hexagonal HfMn6GaGe5 in P6mm, hexagonal
functional: r2SCAN
volume: 14.1 Å³ per atom

HfZr5C5 in C2/m
functional: r2SCAN
volume: 14.2 Å³ per atom